With rev-vdW-DF2, we obtain for ZrSHBr (space group R3m) an electron effective mass of 0.84 m₀.
Calculations on Ag2N2C2SO (space group Pm) with MS0 yield an electron effective mass of 0.68 m₀.
Calculations on ThOPo (space group P4/nmm) with HSE06+D3(BJ) yield an electron effective mass of 0.38 m₀.
With LMBJ, we obtain for Ba2SrCaP2O (space group Immm) an electron effective mass of 0.36 m₀.
Calculations on CaSn2S3 (space group I4/mmm) with optPBE-vdW yield an electron effective mass of 0.13 m₀.
Calculations on Ba2AuO2Br (space group R-3m) with DFT-r2SCAN yield an electron effective mass of 0.65 m₀.
With TM, we obtain for an atomically thin sheet of Ga2TeS (space group P-3m1) (1 layer thick) an electron effective mass of 0.22 m₀.
Calculations on CaMgS2 (space group Cmcm) with WC yield an electron effective mass of 0.57 m₀.
With DFT-HSE06, we obtain for MgHgZn6S4Se4 (space group Fmm2) an electron effective mass of 0.17 m₀.
Calculations on Be2Cu4SnGeS8 (space group C2) with DFT-PBEsol (remark: doubtful: it relaxed to a cell whose proportions differ from the given one's by over 8%) yield an electron effective mass of 0.18 m₀.
With DFT-HSE06, we obtain for Ag2WSe4 (space group I-42m) (remark: doubtful) an electron effective mass of 1.14 m₀.
Calculations on Ag2In2SSe3 (space group C2) with TM (remark: doubtful: this method may have relaxed the cell to another structure than the given one) yield an electron effective mass of 0.12 m₀.
Calculations on FrAgSnCl5F (space group P1) with DFT-HSE06 yield an electron effective mass of 0.77 m₀.
Calculations on BaGaAlTe4 (space group P4/nbm) with rev-vdW-DF2 yield an electron effective mass of 0.27 m₀.
Calculations on Zn3Sn2SiO9 (space group C2) with PBEsol+D3 yield an electron effective mass of 0.34 m₀.
With r2SCAN+rVV10, we obtain for TiSn4S9Se (space group Cm) an electron effective mass of 0.84 m₀.
With DFT (LDA), we obtain for Sc2Ge2Se5 (space group Cm) (remark: doubtful) an electron effective mass of 0.84 m₀.
Calculations on a sheet of AgCrP2S6 (space group P2/c) (2 layers) with HSE03 (remark: not the ground state) yield an electron effective mass of 1.01 m₀.
With r2SCAN+D3(BJ), we obtain for a sheet of HfPt4S4Se6 (space group Cm) (1 layer) an electron effective mass of 0.55 m₀.
Calculations on BaSI (space group C2/m) with HSEsol+SOC (remark: doubtful) yield an electron effective mass of 0.70 m₀.
With DFT-r2SCAN, we obtain for Cd4HgSeTe4 (space group Imm2) an electron effective mass of 0.06 m₀.
Calculations on Cs4RuO4 (space group I4/m) with DFT-r2SCAN (remark: not the ground state; doubtful) yield an electron effective mass of 5.46 m₀.
With DFT-PBEsol, we obtain for K5Rb3Th2Se8 (space group P1) an electron effective mass of 0.43 m₀.
Calculations on an atomically thin sheet of BiSbSe3 (space group Pmn2_1) (number of layers: 3) with r2SCAN+D3(BJ) yield an electron effective mass of 0.25 m₀.